DFT-r2SCAN gives BaSrSi4 [Pnma] an average Bader volume of Ba of 28.0 Å^3, an average Bader volume of Sr of 21.7 Å^3 and an average Bader volume of Si of 29.9 Å^3.

DFT-r2SCAN gives KCe2N3 [P63/mmc, No. 194] an average Bader volume of K of 20.6 Å^3, an average Bader volume of Ce of 17.3 Å^3 and an average Bader volume of N of 16.7 Å^3.

r²SCAN+rVV10 gives YBiPdSe3 [Cmcm, No. 63] an average Bader volume of Y of 14.7 Å^3, an average Bader volume of Bi of 25.8 Å^3, an average Bader volume of Pd of 18.3 Å^3 and an average Bader volume of Se of 29.2 Å^3.

r²SCAN+rVV10 predicts that K2SrMgSb2 [Pmc21, No. 26] has an average Bader volume of K of 23.7 Å^3, an average Bader volume of Sr of 21.7 Å^3, an average Bader volume of Mg of 8.9 Å^3 and an average Bader volume of Sb of 60.9 Å^3.

DFT-r2SCAN gives Pd2GaSb [P21/c, No. 14] an average Bader volume of Pd of 18.3 Å^3, an average Bader volume of Ga of 13.9 Å^3 and an average Bader volume of Sb of 21.1 Å^3.

r²SCAN+rVV10 predicts that Bi [Pnma, No. 62] has an average Bader volume of Bi of 34.7 Å^3.

r²SCAN+rVV10 predicts that K2TaCl6 [Fm-3m, No. 225] has an average Bader volume of K of 21.8 Å^3, an average Bader volume of Ta of 12.0 Å^3 and an average Bader volume of Cl of 29.9 Å^3.

r²SCAN+U gives Cu2Fe3Sb(PO4)6 [P1, No. 1] an average Bader volume of Cu of 10.6 Å^3, an average Bader volume of Fe of 7.5 Å^3, an average Bader volume of Sb of 8.7 Å^3, an average Bader volume of P of 2.8 Å^3 and an average Bader volume of O of 15.1 Å^3.